DFT results

Cd2AsI (P3m1, #156); PBE+D3(BJ); volume: 33 Å³ per atom
CoNiGeSi (P21, #4), (100)-oriented surface, 4.5 Å slab; PW91 (remark: doubtful: it includes the strain energy of another functional's geometry); surface energy: 0.8 J/m²
CdZn5Se5Te (Cm, #8); r²SCAN; lattice constant a: 15.24 Å; lattice constant b: 4.104 Å; lattice constant c: 9.830 Å; β of the conventional cell: 105.7 °
4H-SiC (P63mc); MACE-MPA-0 (machine-learned potential); energy of formation: -0.3 eV per atom [observed: formation enthalpy -66.6 kJ/mol (4H)]
Ge3Si3N8 (R3), neutral Ge-on-Si antisite, 28-atom cell, from the pure elements; GGA-PBEsol; defect formation energy: 2.3 eV
GaAl4N5 (R3m, #160), oxygen dopant on a nitrogen site (O_{N}) (site 1 of 5), 20% O doping; GGA-PBE (remark: doubtful); calculated widest gap near the Fermi level: 0.597 eV
β-ThNi2P2, (100)-oriented surface, 6.1 Å slab; GGA-PBEsol; work function: 4.1 eV
Cu2S, (001)-oriented film, thickness ≈ 8 Å, Au substituted for the outermost Cu; DFT-LDA; electron affinity: 4.2 eV
MoSi2-type Cr2Al, silicon dopant on an aluminum site (Si_{Al}), 20% Si doping; AM05; density of states within about 0.4 eV of the Fermi level: 0.753 states/eV per atom
1T-HfS2, two-dimensional crystal, 3 monolayers; MACE-MPA-0+D3(BJ) (machine-learned potential); cleavage energy: 0.4 J/m²
NiCu6 (C2/m, #12); EAM (force field); volume: 12 Å³ per atom
cubic diamond (C), substitutional aluminum dopant (Al_{C}), 1 out of 32; r²SCAN; substitution energy: 7.1 eV
MnHgSeTe (P3m1); DFT-LDA (remark: not the ground state); net moment: 1.2 μB per atom
MgCuAl2, (001)-oriented film, thickness ≈ 14 Å, Cd substituted for the outermost Al; DFT-LDA; work function: 4.0 eV
Co3NiAl4 (Im-3m); GGA-PBEsol; Poisson's ratio (Hill average): 0.299; longitudinal speed of sound in a polycrystal: 6.943 km/s; transverse speed of sound in a polycrystal: 3.717 km/s; elastic Debye temperature: 549.3 K
IrNi2Cu (Pmmm, #47); GGA-PBEsol; lowest optical phonon at the zone centre (negative if imaginary): 117.6 cm⁻¹
MgFeF4 (Cmmm, #65), (010)-oriented surface, 10.3 Å slab; GGA-PBEsol; mean distance to the nearest neighbour: 1.974 Å; distance between the film's outermost nuclei: 9.620 Å; shortest distance between two atoms: 1.909 Å
In3Ga2P4As (R3m, #160); PET-OMat-S (machine-learned potential); bulk modulus: 61 GPa
SnSSe (P2/m, #10), two-dimensional crystal, 2 monolayers; PBE+D3(BJ); ionization potential: 6.1 eV
Sc3AlIn2N6 (P31m, #157), neutral native nitrogen interstitial (N_{i}), supercell of 36 atoms; r²SCAN; largest shift of a host atom: 0.224 Å
O1-NiO2, neutral oxygen monovacancy (V_{O}), 27-atom simulation cell, Ni-rich chemical potentials; PBE+D3(BJ); defect formation energy: 0.6 eV
zinc-blende GaP (F-43m); DFT-LDA; energy of formation: -0.4 eV per atom [observed: formation enthalpy -24 kcal/mol (298 K)]
alpha-Al2O3; GGA-PBEsol; lattice constant a: 4.774 Å; lattice constant c: 13.02 Å; density: 3.955 g/cm³; mean distance to the nearest neighbour: 1.861 Å; mean distance from Al to its 6 nearest neighbours: 1.918 Å [observed: a = 4.76, c = 12.99 Å (sapphire), density 4 g/cm³ (hexagonal)]
Co (Fm-3m), (001) surface, 5.2 Å film; WC (remark: doubtful: it includes the strain energy of another functional's geometry); surface energy: 3.0 J/m² [observed: Co (Fm-3m): mean surface energy 2.282 J/m² (high temperature, near melting point)]
Si3C2Ge (I-4m2, #119), (100)-oriented surface, 6.5 Å slab; GGA-PBEsol; mean distance to the nearest neighbour: 1.940 Å; distance between the film's outermost nuclei: 5.675 Å; shortest distance between two atoms: 1.818 Å
Hg4ZnSe5 (R3m, #160), (11-20)-oriented surface, 4.4 Å slab; revTPSS (remark: doubtful: it includes the strain energy of another functional's geometry); surface energy: 0.1 J/m²
Pt3Au (Pm-3m), (111) surface, 9.3 Å film; GGA-PBEsol (remark: doubtful); density of states within about 0.2 eV of the Fermi level: 1.111 states/eV per atom
Ta2TiC3 (P-3m1), B substituting for C (next to 3 Ta and 3 Ti), 1 in 12; GGA-PBEsol; density of states within about 0.4 eV of the Fermi level: 0.303 states/eV per atom
diamond cubic Si, substitutional phosphorus dopant (P_{Si}), 1 out of 32; DFT-LDA (remark: doubtful: it includes the strain energy of another functional's geometry); substitution energy: 0.1 eV
Hf2Pt2S7Se (P1), neutral Hf interstitial, 24-atom cell; DFT-LDA; calculated widest gap near the Fermi level: 0.292 eV; calculated gap between filled and empty levels: 0.292 eV
RuCoRh (P3m1); LAK; calculated band gap: 0.0 eV
Sc5InY2N8 (Pm, #6); PET-OMat-S (machine-learned potential); shear modulus (Hill average): 121.5 GPa; Young's modulus (Hill average): 296.3 GPa; highest zone-centre vibration of the computed cell: 615.5 cm⁻¹; energy of mixing from Sc3YN4 and In3YN4 in the P21/m structure: 11.21 meV/atom; Poisson's ratio (Hill average): 0.220; longitudinal speed of sound in a polycrystal: 8.048 km/s